DFT results

According to RPBE//r2SCAN+rVV10, the reaction SiH4(g) + Cl* → H* + SiH3Cl(g) (exchange with a surface group; the two bonds swap partners) at a surface Ge atom next to Si on Si(001)-(2×1)-Cl surface (surface supercell of 2.36 nm²) (remark: not checked against measurements; other bonds change too) has an energy of the separated products relative to the separated reactants of -0.37 eV and an E(adsorbed products) − E(separated reactants), before desorption of 0.68 eV.
At the r2SCAN level, a Si dangling bond (backed by three Si, a centre of the Pb family) near the interface of Si₄O₅N₂ on (001) silicon (0.9 Å into the Si from interface 1, total charge 0, reaction: Si-H + HF → Si-F + H2) (remark: one path at one site in one model; not checked against measurements) shows a reverse energy barrier of 1.96 eV.
According to PBE0-D3(BJ), gaseous [GaH2(OEt)]2 has a dipole moment of 0.05 D, an E_HOMO of -7.61 eV, a calculated E_LUMO − E_HOMO of 7.25 eV, a zero-point vibrational energy of 448.5 kJ mol⁻¹, a standard entropy S° at 298 K of 468 J/(mol K) and a harmonic frequency of the mode with the highest IR intensity of 695 cm-1.
According to r2SCAN, Mo–vacancy pair on the Al sublattice in Al₅Mo [No. 167] (remark: not checked against measurements) has an activation volume of migration in the basal plane of 1.6 Å3, a Vineyard attempt frequency in the basal plane of 22 THz and a magnitude of the imaginary frequency at the saddle point for basal-plane migration of 3.2 THz.
According to transition-state theory on rev-vdW-DF2//r2SCAN+rVV10, the reaction triazole* → triazole at a full inhibitor layer of 1,2,4-triazole (bound by triazole + OH* → C2H2N3* + H2O; 2.7 per nm²) on amorphous Al2O3 with 7.2 OH per nm² (1.11 nm² cell) (remark: r2SCAN+rVV10 missed its lab check on layers' densities and losses; one patch of a glass that a learned potential made; the slab has a lower form) has an EA (Arrhenius) for volatile product desorption at 250 °C of 1.03 eV and a log10 k in s⁻¹ for the product desorption step at 250 °C of 7.8.
At the RPBE level, interstitial C at the asymmetric 52.2° grain boundary (3 -4 0)/(2 -11 10) (Σ75) in CsCl-type RuAl (site ranked 16 of 125 from the most stable by a learned potential, 0.75 solute atoms per nm²) (remark: not checked against measurements) shows a ΔE_seg relative to the lowest-energy bulk site in RuAl (negative values favor segregation) of -0.45 eV.
At the r2SCAN+rVV10 level, the ligand transfer F* + SiCl3(CH3) → Cl* + SiFCl2(CH3), which hands Cl to a top Si atom (originally bonded to 3 O and 1 F) on F-covered α-cristobalite SiO₂(101), 4.9 F per nm² (cell area 1.63 nm²) shows a change in zero-point energy from the adsorbed state to the transition state of -0.01 eV, a zero-point vibrational energy correction to the TS energy, with separated reactants as the zero of energy of 0.00 eV, a zero-point energy contribution to the adsorption energy prior to reaction of 0.01 eV and a ZPE correction to the reaction energy (separated reactants → separated products) of -0.01 eV.
According to PW6B95-D3(BJ)//ωB97X-V, gaseous Ru(cymene) (cymene: p-cymene) (remark: the singlet is spin-contaminated, so the true gap may be twice this) has an energy of the singlet state with respect to the triplet state of 28.9 kJ mol⁻¹.